Computed values

1. LiSr₂AlSn₂ (Ibam): PBEsol ρ 4.51 g cm⁻³, E_hull (compound itself excluded from the hull) -25 meV per atom, total density of states (TDOS) at EF 0.20 per eV per atom
2. Rb₃ReO₅ (P2₁2₁2₁): r2SCAN0 calculated bandgap energy 5.53 eV